Computed values

## Cr$_4$BiAgO$_{14}$ (space group #79)
HSE06 results
computed least direct gap: 3.22 eV

## WBe$_4$N$_4$ (space group #160)
r2SCAN results
density: 6.60 g/cm³
energy above competing phases: 21 meV/atom
cohesive energy: 5.75 eV/atom

## CdCuGeO$_4$(010) surface (space group #62)
the study of adsorption in HSE06 (starting from r2SCAN's structures) results
adsorption energy of OH by HSE06: 1.45 eV

## PrWN3 (space group R3c)
r2SCAN results
density: 9.50 g/cm³
energy above competing phases: -58 meV/atom

## rutile SnO$_2$ (space group #136)
an optimally tuned hybrid (PBE-based) results
tuned share of exact exchange at short range: 25.4 %
spread of the Wannier function that it's tuned on: 0.87 Å²

## RhAlLa$_2$O$_6$ (space group #14)
HSE06 results
bulk modulus in HSE06: 192 GPa
shear modulus in HSE06: 86 GPa
Young's modulus in HSE06: 224 GPa

## Rh$_2$Er$_5$B$_8$ (space group #164)
r2SCAN results
volume: 13.0 Å³ per atom

## FeGaAs$_2$O$_8$ (space group #5)
r2SCAN+U results
shear modulus: 17 GPa
Young's modulus: 37 GPa

## Ni$_3$Sc (space group #92)
r2SCAN results
volume: 12.8 Å³ per atom

## Al$_2$SrO$_4$(10$\bar{1}$) surface (space group #5)
r2SCAN results
surface energy: 1.56 J/m²

## In$_2$Hf$_3$N$_2$(0001) surface (space group #166)
r2SCAN results
remark: on (0001), next to In
barrier to splitting gaseous H2 in r2SCAN: 1.08 eV
transition-state energy for splitting H2 in r2SCAN: 1.08 eV
energy of H2's fragments side by side in r2SCAN: 0.33 eV

## NaCo3Se3 (space group P63/m)
r2SCAN results
density: 5.59 g/cm³
energy above competing phases: 63 meV/atom
cohesive energy: 3.70 eV/atom